HSE06 on r2SCAN geometries gives an O atom (neighbours Ga at 1.83 Å (which has 4 O), Ga at 1.84 Å (3 O), In at 2.15 Å (5 O); 2.96 Å from the defect) at an O vacancy holding one H (charge 0; as H on metal; the missing O was bonded to 1 In and 2 Ga; nearest metals Ga at 1.7 Å, Ga at 1.9 Å, In at 2.4 Å, Ga at 3.4 Å and Zn at 3.5 Å) in amorphous In-Ga-Zn oxide (In:Ga:Zn = 1:4:1) (remark: a learned potential made the glass; it may ionize in a larger cell; this form is never the stable one in HSE06) a s-orbital spin population in the atom's PAW sphere of 0.008 electrons and an atomic p spin population (PAW sphere) of 0.039 electrons.
ωB97M-V/SMD//B3LYP-D4 predicts that the aqueous-phase reaction of H₃PO₄, aided by H₃O⁺, with the silicon nitride model compound Si(NHSiH₃)₂(OH)-NHSiH₃ to break the Si–N bond (3 more waters included explicitly, 1 mol dm⁻³ etchant with its components already associated, proceeds associatively) (remark: this method missed its lab check; the change with temperature is unreliable; ωB97M-V's Si-N barriers are far below those from measured etch rates) has a free energy of activation ΔG_act (80 °C, max. rise from reactants or any prior minimum) of 55.8 kJ mol⁻¹, a decadic logarithm of the Eyring–Polanyi rate per bond in s⁻¹ at 80 °C with the pre-formed etchant complex at 1 mol dm⁻³ of 4.6, a free energy of activation ΔG_act (160 °C, max. rise from reactants or any prior minimum) of 73.0 kJ mol⁻¹ and a decadic logarithm of the Eyring–Polanyi rate per bond in s⁻¹ at 160 °C with the pre-formed etchant complex at 1 mol dm⁻³ of 4.2.